Calculated properties

formula	space group	system	theory	remark	result
Pt(111) with 0.9 O per nm² on its terrace	-	etch step *PtO + *O → PtO2(g) (the Pt is an adatom, and takes O from the terrace), 1.07 nm² cell	r2SCAN+rVV10	not checked against measurements; its electronic state is in doubt	reaction energy (to the separated products) 3.00 eV; reaction energy (to the adsorbed products, before desorption) 0.41 eV; desorption energy of the gaseous product 2.59 eV
N(CH3)3 adsorbed on Rh(111) precovered with 9.9 AlCl per nm²	-	1.01 nm² cell	rev-vdW-DF2	-	C-N bond length within the adsorbate 1.46 Å
gas-phase reaction cyclo[CH(CH2CH3)CH2CH2CH2CH2CH2] → cyclo[CH(CH2CH3)CH2CH2CH2CHCH] + H2	-	-	optB88-vdW//PBE0-D3(BJ)	not checked against measurements	reaction enthalpy at 298 K 106.3 kJ/mol
gaseous SnMeCl	-	name: chloro(methyl)tin	binary-encounter-Bethe (BEB) theory on Hartree-Fock orbitals with an ωB97M-V threshold	not checked against measurements	peak total electron-impact ionization cross section 10.6 Å²; electron energy at the peak of the ionization cross section 62 eV
ordered Mg$_{0.125}$Zn$_{0.875}$Se	F$\bar{4}$3m	La-on-Mg substitution (La$_\text{Mg}$), ordered alloy	r²SCAN	-	Bader charge of the La atom (defect charge +1) 1.82 e
monoclinic ZrO$_{2}$ (P21/c) with 3.12% of its metal sites occupied by Si and 1.56% of its O sites empty, the vacancies being uncompensated	-	cell and ions relaxed to zero stress, single Zr$_{31}$SiO$_{63}$ SQS cell	LDA	not checked against measurements	mean static permittivity (at fixed strain) 19.2; mean optical permittivity 5.52; lowest principal static permittivity (at fixed strain) 15.9; middle principal static permittivity (at fixed strain) 19.8; highest principal static permittivity (at fixed strain) 21.9
amorphous HfO$_{2}$ capacitor with TiN(001) electrodes	-	O atom (bonded to 4 Hf at 2.16 to 2.37 Å; 4.4 Å into the amorphous HfO2 from the electrode's outer plane) in a stack	PBEsol ΔSCF on r2SCAN geometries	atoms' shifts narrowly missed their lab check; one small model of the interface; the stack has a lower, rebuilt form; the oxide's binding energies are probably too high	core-level O 1s binding energy (from the Fermi level, calibrated to one measured line) 531.71 eV
gas-phase dissociative electron attachment e⁻ + AsMe2(SMe) → AsMe(SMe) + CH3⁻	-	-	B2GP-PLYP-D3(BJ)//ωB97X-D3(BJ)	not checked against measurements	thermochemical threshold energy at 0 K 2.55 eV
pseudomorphic Ti on Zr(0001)	-	-	GGA-PBEsol	the same calculation in r2SCAN+rVV10 missed its lab check on wetting	energy per atom to add monolayer 1 from the unstrained bulk metal (negative if it wets) 0.32 eV; energy per atom to add monolayer 2 from the unstrained bulk metal 0.12 eV; change in surface energy from the first monolayer, against the bulk metal 0.59 J/m²; binding energy per atom of the first monolayer against free atoms (positive if bound) 5.50 eV; energy per atom to bury the first monolayer under the substrate's top layer -0.19 eV
SiO$_{2}$ on strained Si$_{0.75}$Ge$_{0.25}$(110) lattice-matched in plane to Si	-	Si atom (bonded to 4 O at 1.58 to 1.74 Å; 2.3 Å from the defect's centre; 2.4 Å into the amorphous SiO2 from the interface) at interstitial H (charge +1; 1.3 Å into the amorphous SiO2 from the interface) in a stack	r2SCAN ΔSCF on HSE06 geometries	atoms' shifts narrowly missed their lab check; one small model of the interface; the frozen core made Si's shifts 12% too large in test molecules	core-level Si 2p binding-energy shift (relative to the same atom without the defect) 1.24 eV
Ga–N bond cleavage in Ga(OH)$_{2}$(H$_{2}$O)-NHGa(OH)$_{2}$(H$_{2}$O) (a cluster model of GaN) by H$_{2}$SO$_{4}$ in aqueous solution	-	pathway with the new ligand coordinating to the metal first, 3 additional explicit waters, preformed etchant complex at 1 mol/L	LC-ωPBE-D3(BJ)/SMD//B3LYP-D4	this method missed its lab check; the change with temperature is unreliable; the metal has fewer neighbors than in many solids, so may react far more easily than its film; the metal may hold too few waters; ωB97M-V's barriers on metals are below measured ones; forms with a further bridge, which can be much lower, were left out	log10 of the Eyring rate per bond in s⁻¹ (80 °C, 1 mol/L of preassociated etchant) 2.9; log10 of the Eyring rate per bond in s⁻¹ (160 °C, 1 mol/L of preassociated etchant) 4.9
two-layer ZrSe$_{2}$ with antiparallel alignment and atomic planes ordered AbC AcB from bottom to top	-	with -2% biaxial strain applied, stacking notation starts at the bottom, capitals mark anions	rev-vdW-DF2	not checked against measurements; rough, as the gap is nearly or fully closed	valence band maximum relative to the vacuum above -5.456 eV; conduction band minimum relative to the vacuum above -5.404 eV
gaseous Ge(OH)	-	-	ωB97M-V//PBE0-D3(BJ)	-	ground-state spin multiplicity 2
wurtzite cadmium sulphide	-	Na interstitial (Na$_\text{i}$), μ$_{i}$ = μ$_{i}$(pure element) for every species	HSE	a lower state may be missing; not checked against measurements	formation energy with Fermi level in mid gap -1.14 eV; most stable charge with Fermi level in mid gap 1 e; formation energy with Fermi level at valence band top (charge +1) -2.25 eV
low-density a-InGaZnO$_{4}$ (ρ = 5.24 g/cm³)	-	O atom (neighbours Ga at 1.86 Å (which has 4 O), In at 2.08 Å (4 O), In at 2.12 Å (5 O); 2.5 Å from the defect) at an O vacancy (charge +1; the missing O was bonded to 1 In and 2 Zn; nearest metals Zn at 2.0 Å, In at 2.2 Å, Zn at 2.9 Å, Ga at 3.1 Å and Ga at 3.3 Å)	HSE06 on r2SCAN geometries	not checked against measurements; a learned potential made the glass; it may ionize in a larger cell; this form is never the stable one in HSE06	isotropic ¹⁷O hyperfine coupling -131 MHz; principal ¹⁷O hyperfine value (smallest in size) -123 MHz; principal ¹⁷O hyperfine value (middle in size) -124 MHz; principal ¹⁷O hyperfine value (largest in size) -144 MHz
Ga$_{2}$O$_{3}$ in the amorphous state	-	O atom (bonded to 3 Ga; to 4 Ga without the defect; 3.02 Å from the defect) at interstitial H (charge -1; as a hydroxyl; nearest metals Ga at 2.6 Å, Ga at 2.6 Å, Ga at 2.8 Å, Ga at 2.8 Å and Ga at 2.9 Å)	r²SCAN	such values missed their lab check; a learned potential made the glass; metals trap two of the electrons, and in HSE06 such forms are almost never as stable as charge +1	quadrupole coupling C_Q of ¹⁷O -3.41 MHz; field-gradient asymmetry η 0.76